Relaxed structures from a DFT study of these cases:
- an O vacancy with added F near the interface of SiO2 on Si(001) (model 3)
- an O vacancy near the interface of SiO2 on Si(001) (model 3)

They can include metastable forms and reference structures, such as a clean host or a free molecule. Learned potentials proposed many of the starting structures, and made any amorphous part.

A periodic cell (FH6O68Si133, net moment 1 μB), relaxed in r2SCAN:
208
Lattice="10.8886 0 0 0 10.8886 0 0.5359 0.1607 30.0152" pbc="T T T"
O 2.821 8.21 0.176
O 8.338 2.732 0.268
Si 1.669 7.124 0.645
Si 1.288 1.285 0.724
Si 4.371 4.136 0.681
Si 9.146 9.118 0.738
Si 3.93 9.339 0.658
Si 7.249 1.614 0.81
Si 7.459 7.396 0.768
Si 9.464 3.783 0.863
Si 2.807 5.431 1.894
Si 5.585 8.221 1.948
Si 2.828 0.048 1.997
Si 8.336 5.537 1.968
Si 0.088 8.231 1.983
Si 5.669 2.803 2.085
Si 8.3 10.861 2.094
Si 0.054 2.61 2.201
Si 4.231 1.398 3.345
Si 1.486 4.089 3.346
Si 4.229 6.779 3.279
Si 6.993 4.189 3.41
Si 9.718 6.803 3.384
Si 1.454 9.58 3.366
Si 6.848 9.575 3.411
Si 9.63 1.264 3.532
Si 2.854 8.162 4.646
Si 2.859 2.744 4.708
Si 0.158 5.438 4.746
Si 5.564 5.483 4.734
Si 8.281 8.175 4.694
Si 5.536 0.045 4.769
Si 8.293 2.745 4.761
Si 0.142 10.851 4.833
Si 1.505 1.379 6.099
Si 6.918 1.395 6.11
Si 4.216 4.1 6.08
Si 9.68 4.077 6.103
Si 1.522 6.816 6.068
Si 6.934 6.833 6.088
Si 4.178 9.523 6.066
Si 9.63 9.494 6.118
Si 8.295 5.442 7.427
Si 2.862 5.456 7.446
Si 11.018 8.14 7.436
Si 5.559 8.188 7.438
Si 2.839 10.884 7.441
Si 0.138 2.716 7.466
Si 5.563 2.745 7.453
Si 8.284 10.897 7.45
Si 4.201 1.368 8.78
Si 9.652 1.354 8.823
Si 1.507 4.076 8.802
Si 6.944 4.089 8.803
Si 4.22 6.816 8.816
Si 9.667 6.778 8.79
Si 1.472 9.518 8.792
Si 6.911 9.546 8.805
Si 11.02 5.413 10.146
Si 8.284 8.143 10.11
Si 5.544 10.922 10.148
Si 2.87 2.718 10.161
Si 8.287 2.724 10.178
Si 5.592 5.443 10.16
Si 2.835 8.174 10.162
Si 11.015 10.866 10.166
Si 1.514 1.34 11.503
Si 6.878 1.389 11.529
Si 4.244 4.077 11.524
Si 9.674 4.072 11.532
Si 1.494 6.758 11.499
Si 6.959 6.795 11.514
Si 9.625 9.482 11.478
Si 4.186 9.572 11.506
Si 11.056 2.691 12.845
Si 10.955 8.067 12.813
Si 5.567 8.193 12.788
Si 8.218 10.834 12.785
Si 2.896 5.434 12.87
Si 8.316 5.432 12.902
Si 2.844 10.905 12.928
Si 5.562 2.759 12.966
Si 9.603 1.296 14.055
Si 1.43 9.41 14.108
Si 1.559 4.035 14.21
Si 4.26 6.869 14.182
Si 6.887 9.498 14.201
Si 4.198 1.39 14.349
Si 6.967 4.136 14.327
Si 9.661 6.763 14.309
Si 10.883 10.719 15.364
Si 8.383 2.657 15.518
Si 2.809 8.156 15.513
Si 11.1 5.367 15.576
Si 5.735 5.726 15.615
Si 8.25 8.172 15.591
Si 5.579 10.863 15.612
Si 3.043 2.945 15.732
O 1.074 0.825 16.099
Si 10.13 3.608 16.766
Si 7.26 1.091 16.851
Si 4.2 4.596 16.851
Si 1.784 6.54 16.881
Si 4.008 9.625 16.862
Si 9.398 9.716 16.867
Si 0.832 1.965 17.223
O 2.345 2.567 17.226
Si 6.873 7.119 17.173
O 3.003 5.58 17.414
O 8.344 10.868 17.393
H 3.109 10.575 17.573
O 6.678 1.897 18.139
O 4.971 3.944 18.132
H 9.791 3.98 18.152
O 1.065 7.175 18.197
O 9.982 8.958 18.199
Si 5.372 8.535 18.368
O 11.202 1.199 18.55
O 7.568 4.355 18.651
Si 6.311 3.33 18.779
Si 7.958 5.933 18.927
O 9.53 6.393 18.869
Si 10.588 7.633 18.921
O 6.029 9.795 19.22
O 4.699 7.565 19.517
Si 10.937 1.206 20.141
O 5.972 3.035 20.325
O 10.982 8.065 20.43
O 9.345 1.181 20.51
O 7.552 6.164 20.491
O 4.653 0.815 20.632
O 0.736 2.548 20.694
Si 5.644 10.431 20.668
O 0.679 10.711 20.724
O 3.329 3.033 20.908
Si 4.758 2.342 21.15
Si 4.505 7.757 21.128
O 7.013 10.935 21.348
O 1.614 4.944 21.44
Si 6.333 5.561 21.418
Si 10.884 9.384 21.365
Si 1.862 3.327 21.544
O 2.997 7.295 21.491
O 4.822 9.302 21.495
Si 8.582 0.242 21.607
O 9.305 9.683 21.593
O 5.559 6.879 21.986
Si 2.341 6.08 22.335
O 6.878 4.587 22.625
O 5.21 2.483 22.701
O 0.721 9.119 22.776
O 1.709 2.754 23.044
O 8.771 0.911 23.06
O 3.535 5.304 23.116
O 1.346 6.674 23.458
Si 6.171 3.463 23.574
H 2.087 3.223 23.794
F 7.56 7.205 23.845
Si 0.662 8.043 23.972
O 10.024 7.714 24.329
O 7.22 2.548 24.389
Si 8.117 1.206 24.498
O 5.293 4.245 24.686
Si 3.949 5.126 24.662
Si 8.634 7.319 24.989
O 7.242 10.801 24.97
O 2.717 4.273 25.3
O 1.388 8.624 25.277
O 4.144 6.563 25.359
O 9.331 1.486 25.526
O 8.727 5.861 25.682
O 5.576 8.802 25.757
H 2.835 10.624 25.836
O 8.152 8.495 25.993
Si 6.964 9.606 26.035
O 0.749 2.735 26.148
Si 4.621 7.672 26.438
Si 2.181 9.449 26.421
Si 2.014 3.626 26.602
Si 10.169 2.251 26.663
O 3.315 8.434 27.024
O 9.372 3.611 27.072
Si 8.964 5.179 27.13
O 3.088 2.679 27.344
O 5.252 4.21 27.463
O 6.914 10.279 27.501
O 1.601 4.843 27.57
O 5.444 6.872 27.593
O 1.137 9.95 27.56
O 5.327 1.501 27.773
O 10.148 6.042 27.847
O 10.391 1.181 27.867
Si 4.527 2.875 28.044
O 7.591 5.311 27.956
Si 6.007 5.469 28.173
Si 6.107 0.306 28.548
Si 0.595 5.538 28.618
Si 11.054 10.758 28.572
O 9.935 9.74 29.173
O 1.404 6.738 29.328
O 5.061 10.247 29.34
H 7.699 7.327 29.351
O 7.166 1.007 29.531
O 4.373 3.154 29.634
H 2.337 2.384 29.742
O 10.993 4.421 29.671
O 5.723 5.396 29.772
O 0.97 0.326 29.895

A periodic cell (FH6O68Si133, net moment 1 μB), relaxed in r2SCAN:
208
Lattice="10.8886 0 0 0 10.8886 0 0.5359 0.1607 30.0152" pbc="T T T"
O 2.815 8.219 0.194
O 8.337 2.743 0.28
Si 1.289 1.285 0.743
Si 4.369 4.15 0.709
Si 1.664 7.133 0.663
Si 9.144 9.129 0.743
Si 3.92 9.349 0.678
Si 7.244 1.634 0.831
Si 7.457 7.403 0.772
Si 9.471 3.787 0.875
Si 2.798 5.44 1.913
Si 2.822 0.054 2.022
Si 8.336 5.544 1.971
Si 0.081 8.241 1.996
Si 5.58 8.225 1.955
Si 5.667 2.817 2.111
Si 8.292 10.869 2.102
Si 0.047 2.606 2.218
Si 4.222 6.788 3.291
Si 4.226 1.406 3.362
Si 1.477 4.091 3.357
Si 6.993 4.203 3.424
Si 9.711 6.811 3.393
Si 1.445 9.586 3.383
Si 6.84 9.582 3.418
Si 9.617 1.268 3.547
Si 2.849 2.75 4.72
Si 5.556 5.492 4.744
Si 2.844 8.166 4.659
Si 8.27 8.181 4.701
Si 5.528 0.048 4.779
Si 8.282 2.75 4.775
Si 0.146 5.441 4.754
Si 0.129 10.854 4.847
Si 1.493 1.384 6.108
Si 6.905 1.399 6.121
Si 4.205 4.106 6.088
Si 9.669 4.083 6.114
Si 1.509 6.818 6.076
Si 6.922 6.841 6.096
Si 4.167 9.528 6.076
Si 9.616 9.497 6.127
Si 8.28 5.447 7.433
Si 11.002 8.14 7.443
Si 5.545 8.191 7.446
Si 2.824 10.887 7.448
Si 5.546 2.748 7.46
Si 11.014 2.719 7.474
Si 2.848 5.458 7.453
Si 8.269 10.899 7.459
Si 4.183 1.373 8.788
Si 9.637 1.357 8.828
Si 1.492 4.079 8.81
Si 6.928 4.093 8.805
Si 4.205 6.818 8.82
Si 9.648 6.781 8.797
Si 1.455 9.52 8.795
Si 6.895 9.55 8.814
Si 10.999 5.412 10.149
Si 8.265 8.145 10.12
Si 2.849 2.718 10.171
Si 8.268 2.725 10.177
Si 5.573 5.442 10.163
Si 2.817 8.176 10.161
Si 5.525 10.925 10.152
Si 10.996 10.865 10.169
Si 1.49 1.338 11.51
Si 6.861 1.392 11.529
Si 4.228 4.075 11.528
Si 9.652 4.069 11.533
Si 1.474 6.76 11.493
Si 6.935 6.794 11.519
Si 9.606 9.485 11.486
Si 4.162 9.576 11.504
Si 11.021 2.683 12.849
Si 10.94 8.066 12.811
Si 5.538 8.194 12.785
Si 8.198 10.841 12.79
Si 2.868 5.432 12.86
Si 8.291 5.426 12.901
Si 2.82 10.901 12.932
Si 5.545 2.752 12.97
Si 9.569 1.298 14.081
Si 1.405 9.409 14.115
Si 1.533 4.028 14.194
Si 4.218 6.876 14.169
Si 6.858 9.504 14.192
Si 6.946 4.13 14.332
Si 9.643 6.758 14.295
Si 4.18 1.38 14.35
Si 10.859 10.715 15.377
Si 2.776 8.153 15.525
Si 8.348 2.655 15.556
Si 11.075 5.353 15.559
Si 5.695 5.729 15.582
Si 8.236 8.18 15.56
Si 5.551 10.849 15.625
Si 3.021 2.944 15.711
O 1.063 0.804 16.113
Si 10.124 3.598 16.771
Si 4.168 4.6 16.823
Si 7.22 1.075 16.882
Si 1.744 6.524 16.874
Si 3.987 9.603 16.887
Si 9.368 9.707 16.871
Si 6.844 7.123 17.108
Si 0.829 1.958 17.224
O 2.34 2.565 17.212
O 2.973 5.576 17.406
O 8.317 10.856 17.407
H 3.095 10.554 17.605
O 4.943 3.93 18.088
O 6.61 1.846 18.184
H 9.849 3.993 18.166
O 0.999 7.126 18.192
O 9.933 8.926 18.198
Si 5.38 8.52 18.38
O 7.567 4.287 18.474
O 11.215 1.21 18.566
Si 6.28 3.324 18.747
Si 7.897 5.868 18.793
O 9.453 6.376 18.907
Si 10.535 7.602 18.925
O 6.034 9.796 19.213
O 4.773 7.53 19.551
Si 10.956 1.206 20.157
O 5.934 3.173 20.311
O 7.265 5.992 20.273
O 10.961 8.045 20.422
O 9.365 1.196 20.527
O 4.7 0.847 20.632
O 0.754 2.543 20.723
Si 5.67 10.444 20.663
O 0.679 10.694 20.721
O 3.336 3.036 20.931
Si 4.785 2.384 21.142
Si 4.593 7.725 21.158
O 7.035 10.958 21.339
Si 10.874 9.366 21.357
O 1.636 4.954 21.459
O 3.085 7.276 21.532
O 4.896 9.284 21.504
Si 8.601 0.248 21.613
Si 1.874 3.335 21.569
O 9.296 9.678 21.571
Si 6.997 5.998 21.847
O 5.637 6.838 22.036
Si 2.37 6.082 22.363
F 8.248 6.769 22.436
O 6.951 4.579 22.61
O 5.255 2.516 22.689
O 0.697 9.104 22.771
O 8.794 0.891 23.076
O 1.716 2.771 23.072
O 3.551 5.293 23.145
O 1.363 6.69 23.466
Si 6.218 3.481 23.566
H 2.112 3.233 23.817
Si 0.677 8.057 23.996
O 7.251 2.55 24.38
Si 8.143 1.205 24.511
O 10.066 7.741 24.455
O 5.359 4.287 24.675
Si 3.989 5.133 24.684
O 7.269 10.808 25.003
Si 8.619 7.362 25.05
O 1.477 8.675 25.241
O 2.778 4.265 25.337
O 4.182 6.575 25.37
O 9.355 1.499 25.533
O 8.747 5.868 25.719
O 5.628 8.799 25.773
H 2.879 10.672 25.899
O 0.759 2.759 26.144
O 8.218 8.547 26.124
Si 7 9.624 26.087
Si 2.22 9.475 26.432
Si 4.655 7.685 26.454
Si 2.018 3.646 26.62
Si 10.189 2.263 26.674
O 3.352 8.455 27.033
O 9.386 3.61 27.105
Si 8.962 5.177 27.163
O 3.058 2.694 27.402
O 5.217 4.231 27.482
O 6.899 10.314 27.538
O 1.583 4.878 27.56
O 5.46 6.884 27.618
O 1.147 9.935 27.562
O 5.306 1.523 27.79
O 10.423 1.186 27.87
O 10.123 6.046 27.912
O 7.58 5.281 27.98
Si 4.507 2.892 28.076
Si 6.002 5.473 28.196
Si 6.083 0.336 28.576
Si 0.591 5.545 28.641
Si 11.073 10.756 28.574
O 9.945 9.753 29.182
O 1.404 6.745 29.347
H 7.694 7.333 29.356
O 5.038 10.274 29.364
O 7.138 1.041 29.558
O 4.375 3.163 29.667
O 11.022 4.412 29.693
H 2.34 2.402 29.779
O 5.718 5.407 29.795
O 0.998 0.322 29.894

A periodic cell (FH6O68Si133, charge -1), relaxed in r2SCAN:
208
Lattice="10.8886 0 0 0 10.8886 0 0.5359 0.1607 30.0152" pbc="T T T"
O 2.826 8.219 0.204
O 8.349 2.741 0.293
Si 1.293 1.283 0.747
Si 4.377 4.15 0.702
Si 1.674 7.133 0.668
Si 3.934 9.351 0.674
Si 7.251 1.634 0.835
Si 7.463 7.401 0.776
Si 9.147 9.13 0.751
Si 9.485 3.785 0.881
Si 2.807 5.437 1.915
Si 2.831 0.052 2.022
Si 8.344 5.543 1.974
Si 0.088 8.242 2
Si 5.587 8.224 1.96
Si 5.674 2.82 2.113
Si 8.295 10.868 2.111
Si 0.053 2.601 2.229
Si 4.227 6.787 3.295
Si 4.232 1.408 3.364
Si 1.483 4.09 3.362
Si 6.999 4.204 3.429
Si 9.716 6.811 3.398
Si 1.452 9.586 3.386
Si 6.843 9.581 3.425
Si 9.621 1.265 3.557
Si 2.854 2.748 4.723
Si 5.56 5.491 4.748
Si 2.848 8.164 4.662
Si 8.274 8.179 4.704
Si 5.53 0.047 4.783
Si 8.285 2.75 4.779
Si 0.15 5.439 4.757
Si 0.135 10.851 4.852
Si 1.497 1.383 6.112
Si 6.908 1.398 6.125
Si 4.209 4.105 6.092
Si 9.672 4.082 6.118
Si 1.512 6.816 6.08
Si 6.926 6.841 6.101
Si 4.169 9.527 6.08
Si 9.619 9.494 6.132
Si 8.282 5.445 7.434
Si 11.002 8.136 7.444
Si 5.547 8.19 7.449
Si 5.548 2.745 7.462
Si 11.016 2.717 7.476
Si 2.85 5.455 7.455
Si 2.826 10.884 7.45
Si 8.271 10.896 7.46
Si 4.184 1.371 8.79
Si 9.638 1.354 8.829
Si 1.494 4.076 8.813
Si 6.929 4.09 8.806
Si 4.205 6.816 8.822
Si 9.647 6.779 8.801
Si 1.455 9.517 8.795
Si 6.896 9.549 8.818
Si 10.997 5.408 10.149
Si 8.264 8.142 10.121
Si 2.85 2.714 10.171
Si 8.267 2.722 10.175
Si 5.573 5.438 10.161
Si 2.815 8.173 10.16
Si 5.524 10.923 10.153
Si 10.995 10.86 10.167
Si 1.488 1.332 11.507
Si 6.86 1.391 11.529
Si 4.228 4.074 11.528
Si 9.649 4.065 11.533
Si 1.472 6.757 11.493
Si 6.931 6.791 11.519
Si 9.606 9.482 11.487
Si 4.159 9.573 11.503
Si 11.019 2.675 12.844
Si 10.938 8.063 12.812
Si 5.53 8.188 12.782
Si 8.197 10.839 12.787
Si 2.865 5.429 12.857
Si 8.286 5.421 12.899
Si 2.816 10.896 12.931
Si 5.544 2.751 12.97
Si 9.568 1.295 14.081
Si 1.402 9.406 14.12
Si 1.532 4.019 14.187
Si 4.206 6.874 14.173
Si 6.855 9.498 14.183
Si 4.176 1.377 14.347
Si 6.942 4.13 14.336
Si 9.637 6.753 14.293
Si 10.852 10.709 15.379
Si 11.071 5.342 15.548
Si 2.767 8.149 15.538
Si 8.348 2.654 15.555
Si 5.684 5.732 15.583
Si 8.226 8.172 15.555
Si 5.547 10.84 15.614
Si 3.017 2.94 15.709
O 1.052 0.796 16.123
Si 10.125 3.594 16.775
Si 4.159 4.599 16.826
Si 7.214 1.067 16.868
Si 1.722 6.514 16.88
Si 3.985 9.606 16.89
Si 9.358 9.694 16.868
Si 6.828 7.13 17.108
Si 0.826 1.951 17.236
O 2.336 2.559 17.209
O 2.958 5.57 17.406
O 8.311 10.85 17.397
H 3.09 10.57 17.587
O 4.934 3.928 18.087
O 6.591 1.839 18.159
H 9.862 4.013 18.165
O 0.95 7.085 18.192
O 9.914 8.908 18.192
O 7.571 4.271 18.405
Si 5.376 8.537 18.398
O 0.335 1.207 18.583
Si 6.284 3.322 18.728
Si 7.853 5.852 18.789
Si 10.503 7.591 18.945
O 9.399 6.383 18.959
O 6.037 9.818 19.213
O 4.766 7.562 19.571
Si 10.981 1.214 20.182
O 7.107 5.906 20.212
O 5.97 3.167 20.294
O 10.967 8.059 20.419
O 4.707 0.869 20.634
O 9.392 1.228 20.558
O 0.8 2.552 20.718
Si 5.682 10.471 20.669
O 0.692 10.698 20.746
O 3.372 3.071 20.921
Si 4.816 2.407 21.143
Si 4.625 7.751 21.19
O 7.05 11.001 21.324
O 1.668 4.979 21.444
Si 10.873 9.368 21.378
O 4.913 9.317 21.514
O 9.293 9.694 21.546
Si 8.614 0.267 21.628
Si 1.911 3.363 21.564
O 3.12 7.3 21.57
Si 7.046 6.021 21.824
O 5.708 6.899 22.048
F 8.436 6.713 22.105
Si 2.375 6.105 22.38
O 6.986 4.613 22.613
O 5.292 2.549 22.681
O 0.675 9.091 22.793
O 8.804 0.884 23.098
O 1.758 2.796 23.065
O 3.556 5.306 23.154
O 1.339 6.684 23.46
Si 6.253 3.516 23.568
H 2.138 3.265 23.815
Si 0.561 8.009 24.004
O 7.272 2.567 24.377
O 9.945 7.69 24.359
Si 8.144 1.209 24.533
O 5.37 4.294 24.676
Si 4.005 5.146 24.69
Si 8.409 7.282 24.886
O 7.261 10.827 25.028
O 2.794 4.273 25.347
O 1.345 8.601 25.286
O 4.189 6.588 25.372
O 9.357 1.518 25.552
O 8.793 5.842 25.709
O 5.58 8.862 25.828
H 2.799 10.599 25.816
O 8.193 8.5 26.084
Si 7.021 9.598 26.086
O 0.764 2.767 26.154
Si 2.153 9.423 26.41
Si 4.641 7.702 26.461
Si 2.025 3.654 26.625
Si 10.189 2.283 26.693
O 3.3 8.427 27.023
O 9.401 3.621 27.157
Si 8.969 5.202 27.151
O 3.065 2.699 27.409
O 5.227 4.231 27.487
O 6.941 10.312 27.546
O 1.585 4.88 27.571
O 5.431 6.891 27.635
O 1.143 9.938 27.578
O 5.317 1.519 27.793
O 10.43 1.198 27.887
O 7.583 5.302 27.983
O 10.115 6.048 27.965
Si 4.519 2.891 28.074
Si 6.007 5.485 28.189
Si 6.107 0.327 28.564
Si 11.07 10.762 28.579
Si 0.593 5.545 28.652
O 9.94 9.765 29.198
O 1.417 6.742 29.359
H 7.698 7.332 29.362
O 5.057 10.269 29.364
O 7.14 1.044 29.568
O 4.385 3.157 29.67
O 11.058 4.41 29.724
H 2.347 2.402 29.789
O 5.721 5.41 29.795
O 0.996 0.322 29.907

A periodic cell (FH6O68Si133, net moment 1 μB), relaxed in r2SCAN:
208
Lattice="10.8886 0 0 0 10.8886 0 0.5359 0.1607 30.0152" pbc="T T T"
O 2.835 8.184 0.189
O 8.377 2.705 0.259
Si 4.371 4.142 0.7
Si 1.689 7.097 0.669
Si 9.149 9.091 0.731
Si 3.941 9.315 0.673
Si 1.294 1.236 0.753
Si 7.259 1.604 0.783
Si 7.47 7.356 0.759
Si 9.522 3.719 0.89
Si 2.815 5.417 1.93
Si 5.599 8.188 1.95
Si 2.838 0.013 2.02
Si 8.372 5.502 1.951
Si 0.095 8.214 1.983
Si 5.688 2.794 2.076
Si 8.293 10.839 2.079
Si 0.068 2.546 2.254
Si 4.244 1.388 3.343
Si 4.24 6.764 3.298
Si 1.491 4.062 3.365
Si 7.015 4.171 3.404
Si 9.726 6.785 3.383
Si 1.457 9.554 3.381
Si 6.851 9.556 3.409
Si 9.614 1.219 3.555
Si 2.873 2.726 4.718
Si 5.582 5.464 4.736
Si 2.859 8.143 4.661
Si 8.287 8.159 4.694
Si 5.542 0.031 4.768
Si 8.294 2.724 4.77
Si 0.161 5.421 4.753
Si 0.142 10.821 4.849
Si 1.506 1.365 6.101
Si 6.916 1.381 6.118
Si 4.226 4.087 6.085
Si 9.68 4.064 6.109
Si 1.524 6.799 6.077
Si 6.939 6.822 6.091
Si 4.179 9.515 6.071
Si 9.63 9.471 6.131
Si 8.298 5.433 7.432
Si 11.02 8.123 7.447
Si 5.561 8.18 7.439
Si 2.839 10.875 7.446
Si 0.142 2.707 7.468
Si 5.564 2.734 7.462
Si 2.869 5.444 7.451
Si 8.286 10.886 7.456
Si 9.651 1.35 8.825
Si 4.196 1.364 8.786
Si 1.507 4.07 8.806
Si 6.943 4.085 8.808
Si 4.22 6.812 8.818
Si 9.665 6.769 8.799
Si 1.47 9.512 8.797
Si 6.908 9.541 8.809
Si 8.282 8.141 10.114
Si 2.865 2.715 10.168
Si 8.286 2.721 10.181
Si 5.591 5.443 10.165
Si 11.021 5.407 10.151
Si 2.836 8.173 10.164
Si 5.54 10.921 10.15
Si 11.013 10.865 10.169
Si 1.506 1.342 11.51
Si 6.872 1.391 11.53
Si 4.239 4.079 11.525
Si 9.669 4.073 11.536
Si 1.492 6.761 11.499
Si 6.954 6.8 11.52
Si 9.617 9.487 11.48
Si 4.179 9.577 11.508
Si 10.952 8.075 12.809
Si 5.565 8.206 12.791
Si 8.209 10.84 12.79
Si 11.044 2.693 12.852
Si 2.892 5.439 12.868
Si 8.312 5.437 12.904
Si 2.839 10.91 12.932
Si 5.557 2.763 12.968
Si 9.582 1.306 14.065
Si 1.417 9.421 14.109
Si 1.549 4.045 14.204
Si 4.254 6.882 14.175
Si 6.874 9.517 14.213
Si 6.958 4.145 14.327
Si 9.654 6.78 14.302
Si 4.192 1.399 14.354
Si 10.873 10.736 15.367
Si 8.361 2.668 15.533
Si 2.802 8.167 15.504
Si 11.092 5.385 15.563
Si 5.732 5.745 15.606
Si 8.251 8.192 15.589
Si 5.57 10.884 15.636
Si 3.034 2.961 15.725
O 1.068 0.85 16.085
Si 10.116 3.636 16.754
Si 4.195 4.615 16.832
Si 7.243 1.117 16.897
Si 1.778 6.552 16.867
Si 3.992 9.63 16.864
Si 9.387 9.739 16.873
Si 0.818 1.997 17.202
O 2.335 2.589 17.22
Si 6.875 7.134 17.165
O 2.997 5.594 17.403
O 8.33 10.884 17.411
H 3.089 10.569 17.586
O 4.974 3.965 18.105
H 9.782 4.001 18.143
O 6.68 1.92 18.202
O 1.059 7.192 18.18
O 9.97 8.971 18.2
Si 5.369 8.539 18.355
O 11.158 1.24 18.52
O 7.558 4.382 18.686
Si 6.292 3.367 18.809
Si 7.952 5.956 18.93
O 9.528 6.402 18.857
Si 10.585 7.643 18.908
O 6.002 9.809 19.212
O 4.737 7.528 19.494
Si 10.911 1.228 20.113
O 5.882 3.159 20.347
O 10.986 8.073 20.415
O 9.327 1.19 20.506
O 7.557 6.208 20.485
O 4.684 0.822 20.689
O 0.7 2.568 20.68
Si 5.65 10.416 20.682
O 0.677 10.731 20.654
O 3.288 3.004 20.959
Si 4.528 7.691 21.099
Si 4.744 2.367 21.18
Si 10.908 9.408 21.328
O 1.582 4.948 21.446
O 7.028 10.898 21.353
O 3.015 7.259 21.462
O 4.877 9.231 21.489
Si 8.59 0.244 21.615
Si 1.815 3.329 21.56
O 9.336 9.699 21.599
O 5.505 6.723 21.946
Si 6.972 6.07 21.975
Si 2.323 6.081 22.334
O 6.949 4.577 22.592
O 5.222 2.525 22.723
O 0.803 9.178 22.709
F 7.877 6.94 22.926
O 8.757 0.931 23.061
O 1.617 2.762 23.057
O 3.482 5.284 23.137
O 1.344 6.732 23.437
Si 6.198 3.511 23.566
H 2.043 3.195 23.804
Si 0.749 8.148 23.941
O 7.236 2.598 24.394
O 10.107 7.909 24.385
Si 8.085 1.224 24.492
O 5.336 4.338 24.658
Si 3.932 5.125 24.672
O 7.147 10.853 24.927
O 1.575 8.759 25.174
O 2.752 4.212 25.326
O 4.082 6.567 25.371
O 9.287 1.447 25.549
O 5.53 8.802 25.712
Si 9.381 7.613 25.804
O 8.947 6.015 25.856
O 8.087 8.571 25.923
Si 6.896 9.645 25.984
H 2.94 10.718 25.99
O 0.722 2.699 26.104
Si 4.6 7.677 26.433
Si 2.245 9.508 26.441
Si 1.956 3.615 26.598
Si 10.153 2.222 26.658
O 9.377 3.587 27.083
O 3.322 8.449 27.065
Si 8.958 5.145 27.228
O 2.972 2.687 27.44
O 5.112 4.226 27.463
O 1.456 4.868 27.481
O 1.119 9.936 27.531
O 6.831 10.315 27.454
O 5.436 6.877 27.576
O 5.244 1.515 27.796
O 10.394 1.167 27.871
O 7.5 5.206 27.889
Si 4.437 2.881 28.083
Si 5.94 5.452 28.152
O 10.02 5.926 28.194
Si 6.065 0.327 28.54
Si 11.057 10.741 28.567
Si 0.595 5.463 28.707
O 9.938 9.721 29.167
H 7.686 7.286 29.346
O 1.449 6.665 29.358
O 5.061 10.251 29.367
O 7.157 1.032 29.491
O 4.345 3.157 29.675
H 2.348 2.357 29.801
O 11.168 4.285 29.763
O 5.69 5.399 29.759
O 0.985 0.296 29.888
